We ran optB88-vdW on monoclinic Ba6 F1 O5(010) [C2/m, monoclinic] (5.8 Å thick film) and found that its density of states within about 0.2 eV of the Fermi level is 0.165 states/eV per atom.
When the (110) surface of TiW [Cmme] (5.1 Å film) is calculated with BEEF-vdW, the density of states within about 0.2 eV of the Fermi level is 1.592 states/eV per atom.
We ran PBEsol on hexagonal hafnium nitride(10$\bar{1}$0) [P6$_{3}$/mmc, hexagonal] (8.1 Å thick film) and found that its density of states within about 0.2 eV of the Fermi level is 0.349 states/eV per atom.
We ran PBEsol on a film, in (110) orientation, of Ir4 Ni1 Rh4 (slab thickness of about 11 Å, indexed in the ordered cell, Ir atoms nearest the surface replaced with Pd) and found that its density of states within about 0.2 eV of the Fermi level is 1.369 states/eV per atom.
When a film, in (10$\bar{1}$0) orientation, of Au4 Mg3 Y2 (slab thickness of about 8 Å, indexed in the ordered cell, Au atoms nearest the surface replaced with Ag) is calculated with HSE12 (remark: doubtful), the density of states within about 0.2 eV of the Fermi level is 0.389 states/eV per atom.
We ran r2SCAN+SOC on rhombohedral Ca1 Sc1 Se2 [R$\bar{3}$m, rhombohedral] and found that its density of states within about 0.2 eV of the Fermi level is 0.487 states/eV per atom and its mean Fermi velocity is 4.632 10⁵ m/s.
We ran HSE06 on orthorhombic Au1 C1 Zr3(110) [Cmcm, orthorhombic] (12.9 Å thick film) and found that its density of states within about 0.2 eV of the Fermi level is 0.463 states/eV per atom.
We ran PBEsol on tetragonal Cr1 Ta4(100) [I4/m, tetragonal] (3.6 Å thick film) and found that its density of states within about 0.2 eV of the Fermi level is 1.001 states/eV per atom, its spin polarisation near the Fermi level is -5.37 % and its largest spin moment on one atom is 3.404 μB.
We ran PBEsol on trigonal La1 Mg1 Ni2 Si2(11$\bar{2}$0) [P$\bar{3}$m1, trigonal] (6.1 Å thick film) and found that its density of states within about 0.2 eV of the Fermi level is 0.779 states/eV per atom.
We ran HSE06 on tetragonal Ca2 N2 Rh1 [I4/mmm, tetragonal] and found that its density of states within about 0.2 eV of the Fermi level is 0.516 states/eV per atom.
When a film, in (10$\bar{1}$0) orientation, of C2 Mo1 V1 (about 10 Å thick, with germanium in place of the outermost carbon) is calculated with r2SCAN, the density of states within about 0.2 eV of the Fermi level is 0.760 states/eV per atom.
We ran rVV10 on a freestanding sheet of tetragonal Co1 Mn1 Se2 [P$\bar{4}$m2, tetragonal] (3L) (remark: doubtful) and found that its density of states within about 0.2 eV of the Fermi level is 0.933 states/eV per atom, its spin polarisation near the Fermi level is -8.64 % and its largest spin moment on one atom is 2.543 μB.